Computed values

r²SCAN run on Ti2ReGa5 (P4/mmm) finished: density = 8.65 g/cm³, energy above competing phases = 71 meV/atom, cohesive energy = 4.18 eV/atom, states at Fermi level = 0.43 per eV per atom
r²SCAN run on CuZn19SnGe19N40 (P1) (remark: the magnetic order is undecided) finished: net magnetic moment = 0.0 μB per atom
HSE06+D3 run on LuMgAl3Te3S4 (P-3m1) finished: volume = 25 Å³ per atom
r2SCAN+rVV10 run on CsRbMo3Tc3Sb3Se3 (P21/m, no. 11) finished: volume = 26 Å³ per atom
the study of a defect (r2SCAN+rVV10, along one configuration coordinate) run on ZnCrO4 (I-4), P on Cr's site finished: defect's Huang-Rhys factor = 12.5
r²SCAN run on U4Zr4P7 (R3m, no. 160) finished: density = 7.95 g/cm³, energy above competing phases = 87 meV/atom, cohesive energy = 5.88 eV/atom, states at Fermi level = 0.51 per eV per atom
r²SCAN run on Au4Al3 (I4/mmm), (112) surface finished: surface energy = 0.8 J/m²
r²SCAN run on dizirconium silicide (I4/mcm, no. 140), (312) face finished: surface energy = 2.1 J/m²
r2SCAN, averaged at 300 K, over all directions run on wurtzite-kesterite Ag2ZnSiS4 finished: mean hole mass = 1.17 mₑ
r2SCAN+rVV10 run on tellurium (Pnnm, no. 58) finished: density = 5.73 g/cm³, energy above competing phases = 70 meV/atom, cohesive energy = 2.44 eV/atom [measured: Te (P3121): cohesive energy = 197 kJ/mol (atomisation energy); Te (rhombic): density = 6.24 g/cm³ (293 K)]
r²SCAN run on LiMgTiTaO6 (R3, no. 146) finished: calculated least direct gap = 4.05 eV
r2SCAN+rVV10 run on Hf2CI2 (P-3c1) finished: volume = 23 Å³ per atom
rev-vdW-DF2 run on SrNdGaO4 (Cmcm, no. 63) finished: density = 6.60 g/cm³, energy above competing phases = 28 meV/atom
r²SCAN run on LuNi (Cmcm, no. 63) finished: net magnetic moment = 0.0 μB per atom
HSE run on RbNbW2O9 (Cmm2, no. 35) finished: calculated least direct gap = 4.01 eV
linear response in r2SCAN run on HoBeSi (P-6m2, no. 187) finished: electron-phonon coupling λ in r2SCAN = 0.32
r²SCAN run on Sr3LaAl8 (Pmm2, no. 25) finished: volume = 25 Å³ per atom
r²SCAN run on L12 trinickel aluminide finished: density = 7.69 g/cm³, energy above competing phases = -34 meV/atom, cohesive energy = 4.81 eV/atom, states at Fermi level = 0.51 per eV per atom [measured: density = 7.5 g/cm³, cohesive energy = 4.62 eV per atom (L1_2)]
r²SCAN run on In8V7O28(NO4) (Cmm2, no. 35) finished: formation energy = -2.1 eV per atom
r²SCAN run on Pd3Al4Ge (R3m, no. 160) finished: shear modulus = 49 GPa, Young's modulus = 130 GPa
r2SCAN+rVV10 run on Al2Cr2O9 (P-3m1, no. 164), (0001) face finished: semilocal ionisation energy = 8.41 eV, semilocal electron affinity = 6.02 eV
r²SCAN run on Ca2As2O7 (P41212) finished: depth of the self-trapped hole's level = 2.26 eV, hole self-trapping energy = 0.89 eV, depth of the level of a hole self-trapped on O = 2.26 eV
r²SCAN run on TlSr2MoReTcO12 (P2/c) finished: volume = 16 Å³ per atom
r²SCAN run on Lu6Sc5AlO18 (Cm), (130) surface finished: surface energy = 1.2 J/m²